DFT results

1. gas-phase dissociation Nb(NtBu)H2 → NbH2 + NtBu: B2GP-PLYP-D3(BJ)//ωB97X-D3(BJ) (remark: not checked against measurements) bond dissociation energy at 0 K 6.04 eV
2. transition state of the gas-phase reaction HN(CH3)2 + Si(OH)(OSiH3)3 → H2O + Si(OSiH3)3(N(CH3)2), singlet path, step 1 of 2; second reactant: a molecular model of a lone silanol; surface modeled: silica: ωB97X-D3(BJ) Si-N distance (bond that the reaction forms) 1.87 Å, Si-N Mayer bond order (bond that the reaction forms) 0.81
3. CH3C(CH2)N adsorbed on N-terminated ε-TaN(10-11): rev-vdW-DF2 (remark: this method missed its lab check) formation energy (against CH4(g), NH3(g) and H2(g)) 0.56 eV
4. extra Ru atom in fluorosilicate glass (SiOF) with 7% F, total cell charge 0, mean over cells of the lowest-energy site: DFT-r2SCAN (remark: this method missed its lab check; the glass is a bond-switching model) distance from Ru to its nearest atom 1.93 Å
5. a-In-Zn-O (cation ratio In:Zn = 1:5), Zn atom (bonded to 4 O; 3.57 Å from the defect) at an O vacancy holding one H (charge +1; as H on metal; the missing O was bonded to 3 In; nearest metals In at 2.1 Å, In at 2.2 Å, In at 2.9 Å, In at 3.5 Å and Zn at 3.6 Å): DFT-r2SCAN (remark: not checked against measurements; a learned potential made the glass; without the cell's charged background, about 0.2 eV higher per unit of positive charge; with the core hole its sign may differ) initial-state Zn 1s binding-energy shift (relative to its element's mean in the defect-free film) 0.02 eV, initial-state Zn 1s binding-energy shift (relative to the same atom without the defect) 0.15 eV
6. InGaZnO4 [P2/m], Zn_Ga center, Ga and Zn ordered in rows, charge -1, atom: Zn with 5 O at 1.98 to 2.33 Å, part of the defect: HSE06 ΔSCF on r2SCAN geometries (remark: such values missed their lab check, which had only other elements) core-level Zn 2p binding-energy shift (relative to the perfect crystal) -0.60 eV
7. Si0.5Ge0.5(100)-(2×1), with one Cl on each dimer atom, etch step Cl2(g) → Cl (held as an anion, near the surface but with no covalent bond to it) + Cl (on the site's own Si and its neighbour Ge), with the surface's Si-Ge parted (the first reaction of Cl2 near the Si-Ge back bond of (*Ge)(*GeCl)(*Si)SiCl), 1.22 nm² cell: r2SCAN+rVV10 (remark: one random arrangement of the alloy) zero-point correction to the activation barrier (from the adsorbed state) -0.01 eV, zero-point correction to the transition-state energy (relative to the separated reactants) 0.00 eV, zero-point correction to the adsorption energy before reaction 0.01 eV, zero-point correction to the reaction energy (from the separated reactants to the product) 0.03 eV
8. organosilicate glass (SiCOH) with CH2 as a quarter of its bridges (modelled as Si32C16O48H32), reaction Si-O + H2O → Si-OH + H-O of one molecule with one Si-O bond, mean over 3 typical bonds: r2SCAN on r2SCAN+rVV10 geometries (remark: the same calculation in r2SCAN+rVV10 missed its lab check on reaction energies; the glass is a bond-switching model) reaction energy (from the free gas and the empty glass, negative if favourable) 0.93 eV
9. Ni(CH2CHCH2)Cp adsorbed on Ni/Si-terminated NiSi(111): rev-vdW-DF2 zero-point energy change on adsorption 0.03 eV, net Bader charge on the adsorbate -0.64 e, work function change on adsorption (one adsorbate per 1.16 nm²) -0.85 eV, highest harmonic wavenumber of the adsorbate 3151 cm-1
10. amorphous mixed oxide of indium, gallium and zinc in the atomic proportions 3:1:1, In atom (bonded to 6 O at 2.11 to 2.29 Å), quenched structure 4, no defects: HSE06 on r2SCAN geometries (remark: such values missed their lab check, which had only other elements; a learned potential made the glass) quadrupole coupling C_Q of ¹¹⁵In 138 MHz
11. wurtzite GaN, F_N center, charge state 0, optimized geometry with off-center F, similar to an interstitial-vacancy complex: DFT-HSE06 (remark: rough, as an atom is too loosely held to be harmonic) stretching force constant between F and Ga (the nearest Ga among the neighbors of F and of its starting site) 6.2 eV/Å², stretching force constant between F and Ga (the 2nd nearest Ga among the neighbors of F and of its starting site) 3.6 eV/Å², stretching force constant between F and Ga (the 3rd nearest Ga among the neighbors of F and of its starting site) 1.4 eV/Å², stretching force constant between F and N (the nearest N among the neighbors of F and of its starting site) 4.2 eV/Å², stretching force constant between F and N (the 2nd nearest N among the neighbors of F and of its starting site) 3.8 eV/Å², stretching force constant between F and Ga (the 4th nearest Ga among the neighbors of F and of its starting site) 1.1 eV/Å²
12. a-Ga-Zn-O (cation ratio Ga:Zn = 5:1), O atom (neighbours Ga at 1.84 Å (which has 4 O), Ga at 1.87 Å (5 O), Ga at 1.94 Å (3 O); 2.93 Å from the defect) at an O vacancy (charge +1; the missing O was bonded to 3 Ga; nearest metals Ga at 1.6 Å, Ga at 2.0 Å, Ga at 2.1 Å, Zn at 3.1 Å and Ga at 3.1 Å): HSE06 on r2SCAN geometries (remark: a learned potential made the glass; this form is never the stable one in HSE06) net s spin on the atom (in its PAW sphere) 0.009 electrons, net p spin on the atom (in its PAW sphere) 0.041 electrons
13. reaction intermediate for Si–O bond cleavage by F⁻ in Si(OH)3-OSiH3 (SiO2 cluster model) in aqueous solution, 1 further explicit water, etchant at 1 mol/L, associative path; at this point: adduct: B3LYP-D4/C-PCM Si-O distance (bond to the leaving group) 1.746 Å, Si-F distance (new bond) 1.771 Å, angle between the new bond and the bond to the leaving group 180 degrees
14. InAl7N8 [Cm], Ir on Al's site, an ordered alloy, on the 4b site with 4 N neighbours at a mean 1.90 Å, with chemical potentials relative to the elements of -1.17 eV for Ir and -3.06 eV for Al: r2SCAN with HSE06 band edges (remark: an unsure finite-size correction; not checked against measurements) formation energy with Fermi level at valence band top (charge +4) 2.71 eV, formation energy with Fermi level at valence band top (charge +3) 1.97 eV, formation energy with Fermi level at valence band top (charge -3) 17.29 eV, formation energy with Fermi level at valence band top (charge -4) 22.18 eV
15. the fifth intermediate in the aqueous cleavage of the Si-N bond of Si(NH2)2F-NHSiH3 (a cluster model of silicon nitride) by F⁻, 6 further explicit waters, etchant at 1 mol/L, associative path; at this point: adduct: B3LYP-D4/C-PCM Si-N distance (bond to the leaving group) 1.830 Å, Si-O distance (new bond) 1.722 Å, angle between the new bond and the bond to the leaving group 94 degrees
16. an isolated pair of neutral Ru and Lu atoms, lowest electronic state found, relative to the separate atoms: scalar-relativistic CCSD(T) (remark: not checked against measurements) interaction energy (0.5 Å apart) 3487.7 eV, interaction energy (0.9 Å apart) 348.7 eV, interaction energy (1 Å apart) 205.4 eV, interaction energy (1.1 Å apart) 122.1 eV, interaction energy (1.2 Å apart) 72.44 eV, interaction energy (1.3 Å apart) 42.22 eV
17. gas-phase reaction AlMe2(NiPr2) → AlMe2 + NiPr2: a collision-limit estimate on CCSD(T)//PBE0-D3(BJ) (remark: not checked against measurements) log10 of an upper bound on the high-pressure rate constant in s⁻¹ (200 °C) -23.4, log10 of an upper bound on the high-pressure rate constant in s⁻¹ (300 °C) -15.8, log10 of an upper bound on the high-pressure rate constant in s⁻¹ (400 °C) -10.6
18. a-Ga-Zn-O (cation ratio Ga:Zn = 1:2), O atom (neighbours Ga at 1.82 Å (which has 4 O), Zn at 2.00 Å (4 O), Zn at 2.09 Å (5 O), Ga at 2.14 Å (5 O); 3.15 Å from the defect) at an O vacancy holding two H (charge 0; as two H on metals; the missing O was bonded to 2 Ga and 1 Zn; nearest metals Ga at 1.8 Å, Zn at 2.0 Å, Zn at 2.5 Å, Zn at 2.6 Å and Zn at 3.5 Å): LAK ΔSCF on r2SCAN geometries (remark: not checked against measurements; a learned potential made the glass; includes a lasting rearrangement of the glass) core-level O 1s binding-energy shift (relative to its element's mean in the defect-free film) 0.09 eV
19. amorphous mixed oxide of indium, gallium and zinc in the atomic proportions 2:2:1, Ga atom (bonded to 4 O at 1.83 to 1.89 Å), quenched structure 1, no defects: r2SCAN with semicore states (remark: such values missed their lab check; a learned potential made the glass) quadrupole coupling C_Q of ⁷¹Ga -7.9 MHz
20. the reaction AlH2I* → AlHI* + H* on Al/Rh-terminated RhAl(110): harmonic transition-state theory on rev-vdW-DF2 (remark: this method missed its lab check on barriers; a bond is so stretched that an adsorbate may be little more than its pieces) log10 of the forward rate constant in s⁻¹ (200 °C) 12.9, log10 of the forward rate constant in s⁻¹ (300 °C) 13.0, log10 of the forward rate constant in s⁻¹ (400 °C) 13.0, log10 of the backward rate constant in s⁻¹ (300 °C, per site at unit coverages) 11.8
21. WSi2, ledge along [1-11] on the (110)-oriented surface, C11b structure, unreconstructed, one layer high, from the vicinal (2 1 -1) surface with terraces 5.9 Å wide, second lowest-energy edge termination in PBEsol at midway chemical potentials, whose least coordinated atom is Si with 5 neighbours, with 1 more Si atom per period than the crystal and its terraces would have, for the Si atom with 8 neighbours within 3.13 Å: DFT-PBEsol outward displacement from the bulk site (normal to the vicinal surface) -0.02 Å, mean change in its bond lengths from the bulk -0.5 %
22. monoclinic Ga2O3 (β phase, C2/m) with a substitutional Mo density of 6.3×10²⁰/cm³ (1.67% of the Ga lattice sites), ordered neutral dopants, site CN = 6 (O neighbors), undoped-host lattice (r2SCAN), w/o SOC: DFT-r2SCAN (remark: not checked against measurements) calculated mean energy of the second-lowest majority-spin impurity band in the gap (above the valence band edge) 2.64 eV, calculated bottom of the second-lowest majority-spin impurity band in the gap (above the valence band edge) 2.60 eV, calculated top of the second-lowest majority-spin impurity band in the gap (above the valence band edge) 2.68 eV, filling of the second-lowest majority-spin impurity band in the gap 100 %, share on Mo of the second-lowest majority-spin impurity band in the gap 79 %, share on Mo's neighbors of the second-lowest majority-spin impurity band in the gap 14 %
23. non-crystalline HfO2 with 6.7 surface OH groups per square nanometer, reaction O-H* + Hf(NEtMe)4 → O-Hf(NEtMe)3* + HNEtMe (Hf(NEtMe)4 = tetrakis(ethylmethylamido)hafnium) at a full inhibitor layer of aniline (bound by aniline + OH* → C6H6N* + H2O; 4.2 per nm²), less one molecule per cell,, 10 Pa gas pressure, 1.19 nm² cell: transition-state theory on HSE06-D3(BJ)//r2SCAN+rVV10 (remark: not checked against measurements; a surface atom is drawn up, over an unknown barrier; an unconfirmed saddle; crowded by its periodic images; one patch of a glass that a learned potential made; with estimated vibrations) log10 of the net rate per site in s⁻¹, ignoring competing reactions (150 °C) -10.1, log10 of the net rate per site in s⁻¹, ignoring competing reactions (250 °C) -8.9, log10 of the net rate per site in s⁻¹, ignoring competing reactions (350 °C) -8.1
24. MoCl5* + SiH3* → MoCl4* + SiH3Cl* step on the (112) surface of tetragonal MoSi2 with Si termination: optB88-vdW//rev-vdW-DF2 (remark: this method puts whole depositions too far uphill) reaction energy (each species adsorbed separately) 0.60 eV
25. substrate-free Hf0.5Zr0.5O2 film 6 cation layers thick, cut parallel to the (101) plane of the tetragonal P42/nmc crystal, indexed on a 3.6 × 3.6 × 5.2 Å cell, Hf and Zr in alternate planes, bare, doped with 1 Ge for Hf per 45 Å² cell, dopants in the middle layers: PBEsol on r2SCAN+rVV10 geometries (remark: not checked against measurements) solution energy (taking up rutile GeO2 and giving off monoclinic HfO2) 0.045 eV per Ge, magnitude of the change on doping in the vacuum-level step 0.03 eV
26. gas-phase reaction ZnCl(OEt) → ZnHCl + MeCHO: CCSD(T)//PBE0-D3(BJ) (remark: not checked against measurements) reaction enthalpy at 298 K 89.1 kJ/mol
27. O vacancy capturing one H in amorphous Ga-Zn-O (Ga:Zn = 1:1), defect charge +1, H lying 2.53 Å from the closest O and bound to Zn at 1.73 and 1.78 Å and to Ga at 2.09 Å: DFT-r2SCAN (remark: a learned potential made the glass; this method's wavenumbers just missed their lab check) highest harmonic wavenumber of H 1388 cm-1, Bader charge of H -0.47 e
28. clean Si(100)-p(2×2) with buckled dimers, Hf atom (in C9H17HfN2; bonded to 2 N and 5 C, and to 2 Si of the surface) of the adsorbed product of the step HfCp(NMe2)3 → Hf(C5H5)(NMe2)2* + NMe2*, coverage 0.85 × 10¹⁴ cm⁻²: r2SCAN on r2SCAN+rVV10 geometries (remark: the product may have lower forms; less sure, as electrons probably drifted into a level that the hole pulls down) Bader charge of Hf (with the core hole, counting its charge) 1.76 e, adsorbate's gain of Bader electrons with the core hole (which overstates the charge transfer) 0.68
29. gaseous GeMeCl3, name: trichloro(methyl)germane: binary-encounter-Bethe (BEB) theory on Hartree-Fock orbitals with an ωB97M-V threshold (remark: not checked against measurements) peak total electron-impact ionization cross section 14.5 Å², electron energy at the peak of the ionization cross section 71 eV
30. gaseous MoCp2Cl2, name: dichlorobis(cyclopentadienyl)molybdenum: ωB97M-V//ωB97X-D3(BJ) change in the cation's energy on relaxing from the neutral's geometry -0.34 eV, change in the anion's energy on relaxing from the neutral's geometry (the anion is in loosely held pieces) -1.44 eV
31. Cl⁻ + NbCl4(OH2)⁺ ion-pair channel of gas-phase NbCl5(OH2) under electron impact: r2SCAN-D4//ωB97X-D3(BJ) (remark: not checked against measurements) thermochemical threshold energy at 0 K 6.81 eV
32. interstitially incorporated K in H-containing amorphous SiOCN (11% H), in charge state +1, EF = (E_VBM + E_CBM)/2, averaged over the most favourable site per cell: DD-PBE0 on r2SCAN geometries (remark: not checked against measurements; the glass is a bond-switching model) solution energy (against a free K atom) -2.69 eV